Calculated properties

Crystal	Case	Theory	Remark	Result
aqueous ligand exchange [Fe(H2O)6]³⁺ + C5H7NO4²⁻ → [Fe(C5H8NO4)(OH)(H2O)3]⁺ + 2 H2O	ligand, in any protonation state: L-glutamate	ωB97M-V/SMD//B3LYP-D4 with 12 explicit outer waters	this method missed its lab check; the method's mean absolute error on like measurements is 2.5 log units	log10 of the binding constant at 25 °C 12.3; standard Gibbs energy of reaction at 25 °C -70.0 kJ/mol
[Cr(C6H4O2)(H2O)4]⁺(aq) + C6H4O2²⁻(aq) ⇌ [Cr(C6H4O2)2(H2O)2]⁻(aq) + 2 H2O	ligand, in any protonation state: catecholate	LC-ωPBE-D3(BJ)/SMD//B3LYP-D4 with no outer waters	the same calculation in ωB97M-V/SMD missed its lab check; the method's mean absolute error on like measurements is 10.4 log units	log10 of the binding constant at 25 °C 32.0
Cl⁻ coordination to the [HfCl3(H2O)4]⁺ cation in water, giving neutral [HfCl4(H2O)2] with loss of 2 H2O	-	r2SCAN-D4/SMD//B3LYP-D4 with 12 explicit outer waters	the same calculation in ωB97M-V/SMD missed its lab check; the method's mean absolute error on like measurements is 2.9 log units	log10 of the binding constant at 25 °C -2.0
[Pt(H2O)4]²⁺ + I⁻ = [PtI(H2O)3]⁺ + H2O in aqueous solution	-	PBE0-D3(BJ)/SMD//B3LYP-D4 with no outer waters	the same calculation in ωB97M-V/SMD missed its lab check; the method's mean absolute error on like measurements is 10.0 log units	log10 of the binding constant at 25 °C 16.4
aqueous equilibrium [Ag(C2H4NO2)(H2O)3] + C2H4NO2⁻ ⇌ [Ag(C2H4NO2)2]⁻ + 3 H2O	ligand, in any protonation state: glycinate	LC-ωPBE-D3(BJ)/SMD//B3LYP-D4 with no outer waters	the same calculation in ωB97M-V/SMD missed its lab check; the method's mean absolute error on like measurements is 10.4 log units	log10 of the binding constant at 25 °C 10.6
the aqueous equilibrium [Zn(C2H4NO2)2(H2O)2] + C2H4NO2⁻ ⇌ [Zn(C2H4NO2)3]⁻ + 2 H2O	ligand, in any protonation state: glycinate	PBE0-D3(BJ)/SMD//B3LYP-D4 with no outer waters	the same calculation in ωB97M-V/SMD missed its lab check; the method's mean absolute error on like measurements is 10.0 log units	log10 of the binding constant at 25 °C 8.8
ligand substitution [In(C2H3O2)2(H2O)4]⁺ + C2H3O2⁻ → [In(C2H3O2)3(H2O)3] + H2O in aqueous solution	ligand, in any protonation state: acetate	LC-ωPBE-D3(BJ)/SMD//B3LYP-D4 with no outer waters	the same calculation in ωB97M-V/SMD missed its lab check; the method's mean absolute error on like measurements is 10.4 log units	log10 of the binding constant at 25 °C 8.6
ligand exchange [Sc(C2H5NO2)(OH)(H2O)4]²⁺ + C2H4NO2⁻ ⇄ [Sc(C2H4NO2)2(H2O)3]⁺ + 2 H2O in aqueous medium	ligand, in any protonation state: glycinate	PBE0-D3(BJ)/SMD//B3LYP-D4 with no outer waters	the same calculation in ωB97M-V/SMD missed its lab check; the method's mean absolute error on like measurements is 10.0 log units	log10 of the binding constant at 25 °C 12.9
reaction [Mn(H2O)6]³⁺ + C2H3O2⁻ ⇌ [Mn(C2H3O2)(H2O)5]²⁺ + H2O in aqueous solution	ligand, in any protonation state: acetate	r2SCAN-D4/SMD//B3LYP-D4 with 12 explicit outer waters	the same calculation in ωB97M-V/SMD missed its lab check; the method's mean absolute error on like measurements is 2.9 log units	log10 of the binding constant at 25 °C 6.9
reaction [Ce(H2O)8]³⁺ + C3H5O3⁻ ⇌ [Ce(C3H5O3)(H2O)7]²⁺ + H2O in aqueous solution	ligand, in any protonation state: L-lactate	r2SCAN-D4/SMD//B3LYP-D4 with no outer waters	the same calculation in ωB97M-V/SMD missed its lab check; the method's mean absolute error on like measurements is 10.1 log units; Ce's f orbital was held fixed, which can move it by several kJ/mol	log10 of the binding constant at 25 °C 7.1
the aqueous equilibrium [Hg(C3H3O4)(OH)(H2O)2] + C3H2O4²⁻ ⇌ [Hg(C3H2O4)2(H2O)]²⁻ + 2 H2O	ligand, in any protonation state: malonate	DLPNO-CCSD(T)/CBS//B3LYP-D4 plus ωB97M-V/SMD solvation with no outer waters	the same calculation in ωB97M-V/SMD missed its lab check; the method's mean absolute error on like measurements is 9.5 log units	log10 of the binding constant at 25 °C 7.2
the aqueous equilibrium [Al(H2O)6]³⁺ + C6H15NO3 ⇌ [Al(C6H15NO3)(H2O)5]³⁺ + H2O	ligand, in any protonation state: triethanolamine	PBE0-D3(BJ)/SMD//B3LYP-D4 with 12 explicit outer waters	the same calculation in ωB97M-V/SMD missed its lab check; the method's mean absolute error on like measurements is 3.3 log units	log10 of the binding constant at 25 °C 7.6